Within r²SCAN, ZnSrOSe in P63mc is found to have a high-frequency dielectric constant of 4.80, an ε0 − ε∞ of 5.59, a refractive index n of 2.19, a birefringence of 0.233, a reflectance in the transparent region below the gap of 0.139 and an electronic polarizability of 11.0 Å³ per formula unit.

Within r²SCAN, SnBa4F10 in I4/m (remark: has imaginary modes) is found to have a high-frequency dielectric constant of 2.50, a refractive index n of 1.58, a birefringence of 0.002, a reflectance in the transparent region below the gap of 0.051, an electronic polarizability of 22.8 Å³ per formula unit and a wavenumber of the highest-lying longitudinal polar phonon of 341 cm^-1.

MnTe2O5 in Pbcn was studied in r2SCAN+U and HSE06, where its high-frequency dielectric constant equals 4.11, its ε0 − ε∞ equals 10.7, its refractive index n equals 2.03, its birefringence equals 0.064, its reflectance in the transparent region below the gap equals 0.115 and its electronic polarizability equals 15.1 Å³ per formula unit.

Within HSE06, CuRbO in I4/mmm is found to have a high-frequency dielectric constant of 3.20, a refractive index n of 1.79, a birefringence of 0.128, a reflectance in the transparent region below the gap of 0.080 and an electronic polarizability of 6.61 Å³ per formula unit.